A Zn atom (bonded to 4 O and 1 H; to 4 O without the defect; 2.00 Å from the defect) at an O vacancy with one H 2.2 Å away (charge -1; as H on metal; the missing O was bonded to 1 Ga and 2 Zn; the metals nearest to the vacant site are Zn at 1.6 Å, Ga at 1.7 Å, Zn at 1.7 Å, Zn at 2.7 Å and Zn at 3.3 Å) in InGaZnO4 (amorphous) was studied in DFT (r2SCAN) (remark: not checked against measurements; a learned potential made the glass; it may ionize in a larger cell; metals trap two of the electrons, and in HSE06 such forms are almost never as stable as charge +1; without the cell's charged background, about 0.2 eV higher per unit of positive charge; with the core hole its sign may differ), where its initial-state chemical shift of the Zn 1s binding energy from its mean in the defect-free film equals 0.33 eV and its Zn 1s binding energy shift in the initial-state approximation, relative to the same atom without the defect equals 0.07 eV. Ca on Ga's site next to interstitial F in wurtzite GaN (P63mc) (charge -1, spin 1/2, about C1 symmetry, nucleus: Ga with 4 N at 1.93 to 1.97 Å, 1.97 Å from the atom with the most spin) was studied in r2SCAN on HSE06 geometries, where its e²qQ/h for ⁶⁹Ga equals 19.0 MHz and its spin-up minus spin-down electron count in the atom's Voronoi cell equals -0.008 electrons. Within DD-PBE0 on HSE06 geometries, a Hf atom occupying a Si lattice site complexed with an Al atom occupying a Si lattice site (HfSi–AlSi) in α-quartz silicon dioxide (charge 0, spin 1/2, about C1 symmetry, nucleus: Al with 4 O at 1.68 to 1.79 Å, part of the defect, 1.79 Å from the atom with the most spin) (remark: HSE06, which gave the structure, may spread the hole too far; the isotropic part lacks core polarization) is found to have a ²⁷Al isotropic hyperfine coupling constant of -29.3 MHz and a b(²⁷Al) = (A∥ − A_iso)/2 of 0.95 MHz. Within r2SCAN with semicore states, an O atom (bonded to 3 Zn at 1.90 to 1.92 Å) in non-crystalline Ga-Zn oxide of metal composition Ga:Zn = 1:1 (pristine structure from quench run 3) (remark: such values missed their lab check; a learned potential made the glass) is found to have a ¹⁷O quadrupole coupling C_Q (eQV_zz/h) of 5.30 MHz. Within DFT (r2SCAN), a Zn atom (bonded to 4 O; 3.69 Å from the defect) at interstitial H (charge +1; as a hydroxyl; nearest metals Zn at 2.4 Å, Zn at 2.4 Å, Zn at 2.6 Å, In at 2.6 Å and In at 2.9 Å) in amorphous In-Zn oxide (In:Zn = 1:3) (remark: such values missed their lab check; a learned potential made the glass) is found to have a ⁶⁷Zn C_Q of 18.0 MHz and a quadrupolar asymmetry parameter ηQ of 0.89. Within DFT (r2SCAN), an Al interstitial (Al_i) in AlN (aluminum nitride) (charge +3, Cs symmetry, local vibrational mode: the 2nd highest of 2, mostly of atoms other than the defect's Al, in a phonon gap) is found to have a fraction of the mode's kinetic energy on an Al atom 2.40 Å from the defect Al (larger fraction of 2 such atoms) of 0.03, a mode KE fraction on an Al neighbour at 2.40 Å from the defect Al (lower value of 2 such neighbours) of 0.02 and a normalized kinetic energy distribution (KED) weight in the mode for a neighboring N atom 1.82 Å away from the defect's Al of 0.02. N_i migration in InP (indium(III) phosphide) (path: the lowest for long-range travel, charge +1) was studied in hybrid DFT (HSE06) (remark: a change of spin could lower the barrier), where its Em equals 1.64 eV. SiH3 adsorbed on Si-terminated IrSi(011) (b < a < c) precovered with 15.3 Si nm⁻² (lateral cell area: 1.57 nm²) was studied in r2SCAN+rVV10//rev-vdW-DF2 (remark: the same calculation in rev-vdW-DF2 missed its lab check on clean surfaces; the layer is metastable), where its E_f (vs. SiH4(g), H2(g)) equals -1.09 eV. An O atom (in C2HF3O2; bonded to C, and to Si of the surface) of reacted CF3COOH (inserted into a surface Si-N bond) on amorphous Si2N2O with 1.7 NH2, 3.4 OH and 3.4 NH per nm² (coverage 0.85 per nm²) was studied in r2SCAN on r2SCAN+rVV10 geometries (remark: one small patch, and a learned potential made the glass; the surface is metastable, as it has a lower form; other products may be lower), where its net Bader charge of the oxygen atom in the ground state equals -1.39 e, its Bader charge on core-ionised O, counting the hole's positive charge equals -0.79 e and its increase in the adsorbate's Bader electron population with the core hole (an overestimate of the charge transfer) equals 0.32. Within hybrid DFT (HSE06), an O vacancy with added S near the interface of amorphous La2O3 on amorphous SiO2 (0.5 Å into the amorphous La2O3 from interface 1) (remark: one site in one model) is found to have a net spin moment of the cell at charge 0 of 0.00 μB, a minimum bond length at the S atom (S–Si bond), charge state 0 of 2.069 angstrom and an IAO atomic charge of S for the defect in charge state 0 of -0.51 e. Within DFT (PBEsol), the band of the umbrella of CH3 bonded to N (mixed with the antisymmetric deformation of CH3 bonded to N; 2 modes per cell) at the reacting site after the step SiMe3(NMe2) → SiMe3* + NMe2* on bare hexagonal La2O3(0001) (A_cell = 1.2 nm²) (remark: not checked against measurements; the product may have lower forms; rough, from few k-points) is found to have an in-plane IR intensity per cell (x + y) of 13 km/mol. Within rev-vdW-DF2, Cu_3 on fully CH3-terminated Si(111) (one CH3 on each top Si atom) (lowest-energy isomer identified, without surface reaction) (remark: the same calculation in r2SCAN+rVV10 missed its lab check; may include a change of the surface itself; an atom lies within the surface; the lowest form lies wholly beneath the top layer; a much lower form may have been missed; rests on an intact structure that is metastable against reacting with the surface; the flat form may be barely stable, or a saddle; the flat form isn't level) is found to have an energy per atom relative to the bulk metal of 1.76 eV and a binding energy per atom relative to free atoms (positive = bound) of 1.84 eV. The reaction O-ZnEt* + H2O → O-Zn(OH)* + C2H6 (co-reactant's ligand exchange; following O-H* + ZnEt2 → O-ZnEt* + C2H6; the grafted Zn is bonded to one O and two OH of the surface) on hydroxylated α-Al2O3(0001) (15.3 bridging OH nm⁻²) (lateral cell size 1.37 nm²) was studied in HSE06-D3(BJ)//r2SCAN+rVV10 (remark: the reference surface relaxed to a lower form), where its calculated energy gap of the unreacted thin slab including surface states equals 5.41 eV, its highest occupied orbital energy E_HOMO of the unreacted slab (vacuum level at zero) equals -6.32 eV, its lowest unoccupied orbital energy of the unreacted slab on the vacuum scale equals -0.91 eV, its calculated band gap Eg of the thin slab with surface states at the transition-state geometry equals 5.15 eV, its calculated E_LUMO − E_HOMO of the thin slab after the step (surface states counted, any volatile product removed) equals 5.86 eV and its ε_HOMO of the product slab relative to the vacuum level after removal of any volatile product equals -6.96 eV. A Ga atom (bonded to 5 O at 1.84 to 2.31 Å) in amorphous InGaZnO_x (In/Ga/Zn molar ratio 2/3/1) (pristine structure from quench run 8) was studied in r2SCAN with semicore states (remark: such values missed their lab check; a learned potential made the glass), where its ⁷¹Ga quadrupole coupling constant (C_Q) equals -12.9 MHz. Within hybrid DFT (HSE06), C on Si's site next to vanadium (V, which isn't a vacancy) on Si's site in 4H-SiC (P63mc) (4H polytype, charge 0, spin 1/2, on the quasi-cubic site of Si and the quasi-cubic site of Si, about C1 symmetry, nucleus: Si with 4 C at 1.86 to 1.89 Å, 3.13 Å from the atom with the most spin) (remark: rough, as it's sensitive to the k-mesh; the isotropic part lacks core polarization) is found to have an isotropic hyperfine constant a(²⁹Si) of -20.2 MHz and an A_dip(²⁹Si) (A∥ = A_iso + 2A_dip) of -1.02 MHz. Within PBEsol on rescaled r2SCAN geometries, the Ni_Mo-O_i pair in Mo (molybdenum) (#229) (108 atoms in the defect-free supercell) (remark: not checked against measurements; the interaction reaches far, so further shells and periodic images may matter) is found to have a binding energy of the lowest-energy configuration found (positive = attractive) of 1.162 eV. Within harmonic transition-state theory on rev-vdW-DF2, the reaction HfNCl3* + H* → HfNCl2* + HCl* on the Hf/N-terminated HfN(100) surface (remark: this method missed its lab check on barriers; freeing the products takes more than this barrier; a much lower path may exist; the path's real top is probably higher; only an estimate, as no saddle converged; a reactant or product has no intact minimum) is found to have a log10(kf/s⁻¹) at 200 °C, per site at unit coverages of -15.4, a log10(kf/s⁻¹) at 300 °C, per site at unit coverages of -10.4 and a log10(kf/s⁻¹) at 400 °C, per site at unit coverages of -6.9. Within harmonic transition-state theory on RPBE//rev-vdW-DF2, the reaction Rh(MeCp)* → Rh(cyclo[C(CH2)CHCHCHCH])* + H* on Rh(211) precovered with 5.6 O per nm² (lateral cell area: 1.07 nm²) (remark: the search may have missed a lower arrangement of the layer) is found to have a base-10 logarithm of the forward reaction rate constant in s⁻¹ at 200 °C of 3.0, a base-10 logarithm of the forward reaction rate constant in s⁻¹ at 300 °C of 4.6, a base-10 logarithm of the forward reaction rate constant in s⁻¹ at 400 °C of 5.8 and a log10(k_rev/s⁻¹) at 300 °C, per site at unit coverages of 4.7. the reaction H2O* → OH* + H* on Ru(10-15) precovered with 1.8 acac per nm² (1.69 nm² cell, acac: acetylacetonate) was studied in harmonic transition-state theory on r2SCAN+rVV10//rev-vdW-DF2 (remark: the same calculation in rev-vdW-DF2 missed its lab check on clean surfaces' barriers), where its base-10 logarithm of the forward reaction rate constant in s⁻¹ at 200 °C equals 3.0, its base-10 logarithm of the forward reaction rate constant in s⁻¹ at 300 °C equals 4.8 and its log10(k_rev/s⁻¹) at 300 °C, per site at unit coverages equals -1.2. Co on Ti's site in tetragonal SrTiO3 (I4/mcm) (net spin 3 μB at charge 0 and 4 μB at charge -1, in a metastable form at charge 0) was studied in HSE06 + one-dimensional multiphonon theory (remark: depends on the cell's size; may include a distortion of the host itself; such values missed their lab check badly, and real capture can be far faster), where its direct multiphonon electron capture cross-section at room temperature, charge state 0 equals 7.7e-21 cm², its direct multiphonon electron capture cross-section at 150 K, charge state 0 equals 2.6e-21 cm², its direct multiphonon electron capture cross-section at 450 K, charge state 0 equals 2.8e-20 cm², its direct multiphonon electron capture coefficient at room temperature for the defect in charge state 0 equals 8.9e-14 cm³/s and its activation energy of the electron capture cross-section near 300 K, charge state 0 equals 0.07 eV. A Rh atom occupying an Al lattice site (RhAl) in ordered Ga0.75Al0.25P (#215) (alloy with an ordered atomic arrangement) was studied in r2SCAN with HSE06 band edges (remark: less sure for a partly filled d or f shell; a lower state may be missing), where its transition level ε(-/+) measured from the VBM equals 0.97 eV and its transition level ε(-/+) measured down from the CBM equals 1.31 eV. cleavage of NH3* into NH2* and H* on CsCl-structured RuSi(110) with Ru/Si termination and 6.2 preadsorbed N per nm² (lateral cell area: 0.97 nm²) was studied in rev-vdW-DF2 (remark: not checked against measurements; the surface itself rearranges; an adsorbed state may be short-lived), where its reaction energy for separately adsorbed reactants and products equals 0.61 eV. Within ωB97X-D3(BJ), the gas-phase abstraction AlF3 + GeH3 → AlF2 + GeH3F is found to have an Al Hirshfeld charge (first product) of 0.60 e, a Ge–F internuclear separation for the new bond in the second-listed product of 1.75 angstrom, a Mayer's bond order for the new germanium-fluorine bond in the second-listed product of 0.92 and a Hirshfeld charge at the Ge center of the second product of 0.41 e. Within ωB97M-V//ωB97X-D3(BJ), the abstraction Si(OCH3)4(g) + OH(g) → Si(OCH2)(OCH3)3(g) + H2O(g) is found to have a transmission coefficient κ (Eckart tunneling, highest TS, 100 °C) of 1, a transmission coefficient κ (Eckart tunneling, highest TS, 200 °C) of 1, a transmission coefficient κ (Eckart tunneling, highest TS, 300 °C) of 1 and a transmission coefficient κ (Eckart tunneling, highest TS, 400 °C) of 1. The reaction Zn(C2H5)2(g) + H* → ZnC2H5* + C2H6(g) (exchange with a surface group; the molecule's C atom bonds to the surface group's H atom, and the rest of the molecule stays on the surface) at a surface N adatom on H-covered InN(0001)-2×2 with N adatoms (1.30 nm² cell) was studied in r2SCAN+rVV10, where its zero-point-energy correction to Ea (intermediate as reference) equals -0.13 eV, its ZPE(TS) − ZPE(separated reactants) equals -0.03 eV, its ZPE shift of the initial-state adsorption energy (before reaction) equals -0.01 eV and its change in zero-point energy from the separated reactants to the separated products equals 0.03 eV. Within DFT (LDA), AbbA BccB AbbA BaaB-stacked 4-layer GaS (stacking notation starts at the bottom, capitals mark anions) (remark: not checked against measurements) is found to have a valence band maximum with respect to the top-surface vacuum level of -5.801 eV and a conduction band edge Ec relative to the vacuum level on the upper side of -4.186 eV. Within hybrid DFT (HSE06), a Ti atom occupying a Zn lattice site (TiZn) in ordered Mg0.5Zn0.5Se (#115) (alloy with an ordered atomic arrangement) is found to have a dNN(Ti–Se) at q = +2 of 2.38 angstrom, a displacement of Ti from the lattice site in charge state +2 of 0.01 angstrom, a dNN(Ti–Se) at q = 0 of 2.57 angstrom and a displacement of Ti from the lattice site in charge state 0 of 0.00 angstrom. Within PBEsol on HSE06 geometries, a F atom occupying an O lattice site complexed with an Al atom occupying a Ge lattice site (FO–AlGe) in alpha-quartz germania (#152) (charge -1, spin 1/2, about C1 symmetry, nucleus: Ge with 3 O at 1.79 Å, with the most spin) (remark: this charge is never the stable one; the isotropic part lacks core polarization) is found to have an isotropic ⁷³Ge hyperfine constant of -728 MHz and a ⁷³Ge axial hyperfine parameter b (defined by A∥ = a + 2b) of -12.8 MHz. Within r2SCAN+rVV10, a single Mo adatom on Al(111) with 0.25 ML W substituted into the top layer (remark: the adatom is partly embedded, or the surface buckles under it; the added element's arrangement is assumed) is found to have a minimum adatom–W distance in the ground-state adsorption geometry of 2.33 angstrom, a Δz from the clean surface's topmost atom, at the most stable binding site of 1.07 angstrom and an adatom local spin magnetic moment, magnitude, by Hirshfeld analysis at the energetically most favorable site of 0.93 μB. Within TASK, germanium on the hafnium site near the interface of a-HfO2 on a-InGaZn4O7 (interface 1, depth 1.1 Å into a-HfO2, 5 oxygen neighbors) (remark: one site in one model; one charge is only metastable; the glass itself may hold the carrier; includes a wider rearrangement of the stack; involves a charge at which the stack's own anions bond to each other; the same calculation in HSE06 missed its lab check) is found to have a trap energy ET − EV for the +2/0 transition, with respect to the a-InGaZn4O7 valence band of 0.04 eV. A C atom (bonded to 3 H and C) of intact adsorbed EtOH on aminated m-HfO2(001) with 3.8 bridging NH2/nm² and 3.8 bridging OH/nm² (coverage = 0.95/nm2) was studied in r2SCAN+rVV10 (remark: the surface is metastable, as it has a lower form), where its bond distance R(C–H) equals 1.09 angstrom, its d(C–C) equals 1.51 angstrom and its z − z(top heavy atom of the adsorbate-free surface) equals 3.0 angstrom. ZnS (wurtzite), Ca content 25% of cation sites (zero stress, one Zn36Ca12S48 SQS supercell, coherent switching path through the planar layered-hexagonal structure) was studied in r2SCAN+rVV10, where its average relative displacement of anions and cations on polarization reversal equals 1.431 angstrom and its average dynamical charge per anion along the switching path equals -2.00 e.